First-principles data

Calculations on a neutral Se-on-Mo antisite in WMoSe4 (space group P-6m2) (24-atom cell, from the pure elements) with rev-vdW-DF2 yield a formation energy of 5.06 eV.
Calculations on a neutral interstitial hydrogen atom (H_i) in WSn3S8 (space group R-3m, #166) (24-atom supercell, elemental reference states) with PW91 (remark: doubtful: it includes the strain energy of another functional's geometry) yield a formation energy of -0.52 eV.
Calculations on a neutral Al vacancy (next to 8 Al, 1 Nb and 3 Ti) in TiNbAl6 (space group C2/m) (24-atom cell, from the pure elements) with GGA-PBEsol yield a formation energy of 2.80 eV.
With MACE-MPA-0 (machine-learned potential), we obtain for a neutral H interstitial in VGe3 (space group Pm-3n) (32-atom cell, Ge-rich) a formation energy of 0.85 eV.